First-principles data

With HSE06, we obtain for Ti-site Ir (IrTi) in rutile TiO$_{2}$ (charge +3, spin 1, about D2h symmetry, nucleus: Ti with 6 O at 1.84 to 2.10 Å, 3.08 Å from the atom with the most spin, mean of 2 alike) (remark: not checked against measurements; the ground state is unsure) a quadrupole coupling constant eQV_zz/h for titanium-47 of 12.5 MHz and a quadrupole asymmetry parameter of 0.15.